Within ωB97M-V//r2SCAN+rVV10, the reaction GaCH3(g) → GaCH3* (adsorption of a growth species) on clean GaAs(001)-(2×4)β2 (2.55 nm² surface cell) (remark: not checked against measurements; includes a rearrangement of the surface) is found to have an adsorption energy (negative values indicate binding) of -2.65 eV.
Within CCSD(T)//ωB97X-D3(BJ), the gas-phase dissociative electron attachment e⁻ + InMe(OAc) → InMe + OAc⁻ (remark: not checked against measurements) is found to have a thermodynamic energy threshold E_thr at 0 K of -0.32 eV.
Within HSE06 hybrid DFT, interstitial Fe in beta-Ga2O3 (C2/m) (charge +1, 3 unpaired electrons) (remark: rough, as an atom is too loosely held to be harmonic) is found to have an on-site force constant of Fe along the softest direction of 4.8 eV/Å², an on-site force constant of Fe along the intermediate principal axis of 8.9 eV/Å² and an on-site spring constant k_max of iron in the direction of greatest stiffness of 30.8 eV/Å².
Benzenethiol adsorbed on bare Ru(0001) (1.01 nm² cell) was studied in transition-state theory on optB88-vdW//r2SCAN+rVV10 (remark: not checked against measurements), where its E_a(molecular desorption, 250 °C) in the Arrhenius rate law equals 2.79 eV, its log10 of the molecular desorption rate constant in s⁻¹ at 150 °C equals -13.8, its log10 of the molecular desorption rate constant in s⁻¹ at 250 °C equals -7.4, its log10 of the molecular desorption rate constant in s⁻¹ at 350 °C equals -3.1 and its log10 of the molecular desorption rate constant in s⁻¹ at 450 °C equals 0.0.
a shorted capacitor of wurtzite Al0.67Sc0.33N (0001) between Mo(110) electrodes (8 cation planes thick, ordered alloy with zigzag chains of the rarer cation, bcc Mo strained to fit the film, abrupt single-domain model, with 1 N added for each outermost cation at its top interface, polarized toward the top interface) was studied in RPBE on r2SCAN+rVV10 geometries (remark: not checked against measurements; includes any change in the interface's reconstruction), where its uncorrected N incorporation energy at the stoichiometric interface, referenced to N2 at 0 K equals -1.16 eV per N added.
t-phase (P42/nmc) HfO2 with Mo dopants on 12.5% and compensating vacancies on 6.25% of the cation sublattice (zero pressure, one Hf26Mo4O64 SQS) was studied in r2SCAN meta-GGA (remark: the same calculation in r2SCAN+rVV10 missed its lab check; the tetragonal cell is distorted, and is tetragonal only on average), where its total energy difference with respect to the polar Pca2_1 polymorph equals 0.2 meV per formula unit.
an unsupported 6-cation-layer (001) slab cleaved from ferroelectric o-ZrO2 (Pca21) (polar c axis, 1 HF adsorbed on each surface per 27 Å² cell, surfaces labeled by the as-cut polarization) was studied in LDA on r2SCAN+rVV10 geometries (remark: not checked against measurements; the film left that phase as it relaxed, and what it became depends on the search; rough, as the bare film leaves this phase), where its mean HF uptake energy per molecule, relative to the adsorbate-free film (negative if downhill) equals -3.066 eV.
Within transition-state theory on ωB97M-V//r2SCAN+rVV10, the reaction O-H* + HfCp(NMe2)3 → O-Hf(C5H5)(NMe2)2* + HNMe2 (HfCp(NMe2)3 = (cyclopentadienyl)tris(dimethylamido)hafnium) at a full inhibitor layer of acetic acid (bound by AcOH + OH* → C2H3O2* + H2O; 3.4 per nm²) on amorphous SiO2 surface with an OH density of 4.1 nm⁻² (lateral cell area 1.45 nm², under 10 Pa of gas) (remark: not checked against measurements; an unconfirmed saddle; one patch of a glass that a learned potential made; the slab has a lower form; with estimated vibrations) is found to have an Arrhenius E_a of the reaction from the adsorbed state at 250 °C of 0.49 eV, a log k (base 10, k in s⁻¹) for the surface reaction from the adsorbed state at 250 °C of 5.5, a log10(k_rev/s⁻¹) at 250 °C of 11.8 and a lg of the reactive collision probability at the surface at 250 °C of -6.4.
SrPt2As2 (P2_1/c) (crystal structure from r²SCAN, cell edges b, c, a in order of increasing length) was studied in r2SCAN + Boltzmann transport with a constant mean free path (remark: this method missed its lab check; a component's sign depends on the scattering that is assumed; the bands' parts of the mean Hall coefficient nearly cancel, so unequal scattering could change even its sign; so anisotropic that a polycrystal's value can lie far from the mean), where its ordinary R_H at 295 K (low-field limit, directional average, negative if electron-like) equals 0.571 ×10⁻¹⁰ m³/C.
An O atom (neighbours Ga at 1.93 Å (which has 5 O), Zn at 2.04 Å (4 O), In at 2.19 Å (6 O), In at 2.22 Å (6 O)) in a-InGaZnO4 (cooling rate 270 K/ps) (quenched, defect-free, sample ID 4) was studied in HSE06 ΔSCF on r2SCAN geometries (remark: not checked against measurements; a learned potential made the glass), where its oxygen 1s core-level binding energy minus its mean value in the film without defects equals 0.42 eV.
Within ωB97M-V with measured sublimation enthalpies and rev-vdW-DF2's formation energy of the solid, the reaction Co(acac)2(g) + 2 SiH4(g) → CoSi2(s) + 3 C2H2(g) + 4 CO(g) + 8 H2(g) (acac: acetylacetonate) (remark: this method missed its lab check) is found to have a reaction enthalpy at 298 K of 9.13 eV.
gaseous MoOCl2 was studied in ωB97M-V//ωB97X-D3(BJ) (remark: the singlet is spin-contaminated, so the true gap may be twice this), where its singlet–triplet gap (E_S − E_T) equals 27.1 kJ/mol.
Within PBE0-D3(BJ), gaseous Te(CF3)2 is found to have a molecular dipole moment of 1.57 D, an E(HOMO) of -7.39 eV, a calculated HOMO-LUMO separation of 5.26 eV, an E_ZPE of 73.1 kJ/mol, a S°_298 of 406 J/(mol K) and a harmonic frequency of the strongest IR band of 1198 cm-1.
gaseous Ti(NMe2)4(AsH3) was studied in PBE0-D3(BJ), where its molecular dipole moment equals 0.34 D, its E(HOMO) equals -5.77 eV, its calculated HOMO-LUMO separation equals 5.32 eV, its E_ZPE equals 917.3 kJ/mol, its S°_298 equals 702 J/(mol K) and its harmonic frequency of the strongest IR band equals 992 cm-1.
the aqueous cleavage of the Si-N bond of Si(OH)3-NHSiH3 (a cluster model of silicon nitride) by water (helped by NH4⁺) (3 further explicit waters, etchant at 1 mol/L, associative path) was studied in B3LYP-D4/C-PCM (remark: this method missed its lab check; ωB97M-V's Si-N barriers are far below those from measured etch rates), where its increase in Gibbs energy at 25 °C across the pair of points setting the barrier in ωB97M-V equals 74.3 kJ/mol.
Within a collision-limit estimate on r2SCAN-D4//PBE0-D3(BJ), the gas-phase reaction V(iPr)Cl3 → VCl3 + iPr (remark: not checked against measurements) is found to have a log10 of an upper bound on the high-pressure rate constant in s⁻¹ at 200 °C of 0.6, a log10 of an upper bound on the high-pressure rate constant in s⁻¹ at 300 °C of 3.8 and a log10 of an upper bound on the high-pressure rate constant in s⁻¹ at 400 °C of 6.1.
Within one-shot HSE06 on r2SCAN+rVV10 orbitals and geometries, a free-standing (111) film of 5 cation layers cut from monoclinic (P21/c) HfO2 (with 1 H2O taken up on each face per 49 Å² cell) (remark: not checked against measurements) is found to have an energy with respect to the bulk monoclinic (P21/c) phase and isolated H2O at 0 K of 253.5 meV per cation.
An In atom (neighbours O at 2.07, 2.11, 2.12 and 2.13 Å; H at 1.89 Å; nearest metal In at 3.25 Å; 1.89 Å from the defect) at an O vacancy holding one H (charge +1; as H on metal; the missing O was bonded to 3 In and 1 Zn; nearest metals In at 2.1 Å, In at 2.3 Å, Zn at 2.4 Å, In at 2.7 Å and Zn at 3.1 Å) in amorphous In-Ga-Zn oxide (In:Ga:Zn = 4:2:3) was studied in r2SCAN meta-GGA (remark: not checked against measurements; a learned potential made the glass; without the cell's charged background, about 0.2 eV higher per unit of positive charge; with the core hole its sign may differ), where its initial-state In 1s core-level shift (CLS) from the mean In binding energy in the defect-free film equals 0.05 eV and its ΔE_B(In 1s, initial state) with respect to the same site in the defect-free cell equals 0.20 eV.
Within LDA on r2SCAN+rVV10 geometries, a free-standing (11-20) film of 10 cation layers cut from wurtzite (P63mc) ZnO (with 1 H2O taken up on each face per 29 Å² cell) (remark: the same calculation in r2SCAN+rVV10 missed its lab check) is found to have an E_surf (mean of both faces, relative to the crystal and free H2O at 0 K) of 0.30 J/m² and a mean H2O uptake energy per molecule, relative to the adsorbate-free film (negative if downhill) of -1.660 eV.
interstitial H atom in the vicinity of the a-Al2O3/a-InGa3Zn2O8 interface (0.1 Å inside a-InGa3Zn2O8 from interface 2, coordinated by 1 O (q = +1) or by 1 Ga and 1 In (q = -1), E_F = E_V of a-InGa3Zn2O8, H2 molecule reference) was studied in HISS (remark: one site in one model; not checked against measurements), where its defect formation energy E_f for q = -1 equals 4.53 eV.
the gas-phase reaction Li(OtBu) → Li + OtBu was studied in a collision-limit estimate on ωB97M-V//PBE0-D3(BJ) (remark: not checked against measurements), where its log10 of an upper bound on the high-pressure rate constant in s⁻¹ at 200 °C equals -25.6, its log10 of an upper bound on the high-pressure rate constant in s⁻¹ at 300 °C equals -18.2 and its log10 of an upper bound on the high-pressure rate constant in s⁻¹ at 400 °C equals -13.0.
the gas-phase dissociative electron attachment e⁻ + AlMeCl2 → AlMeCl⁻ + Cl was studied in r2SCAN-D4//ωB97X-D3(BJ) (remark: not checked against measurements), where its thermodynamic energy threshold E_thr at 0 K equals 3.71 eV.
Within HSE06 on r2SCAN geometries, an O atom (bonded to 3 In and 1 Ga at 1.89 to 2.32 Å) in amorphous In-Ga-Zn-O (In:Ga:Zn = 3:1:2) (quenched, defect-free, sample ID 6) (remark: such values missed their lab check; a learned potential made the glass) is found to have an oxygen-17 quadrupolar coupling C_Q of 1.73 MHz.
Within r2SCAN meta-GGA, interstitial H in amorphous In-Ga-Zn oxide (In:Ga:Zn = 1:4:1) (174-atom sample no. 8) (remark: a learned potential made the glass; not checked against measurements) is found to have a mean O-site energy relative to the most stable form identified, over all O sites, +1 charge state of 1.04 eV and a σ(E) across all O sites at charge +1 of 0.37 eV.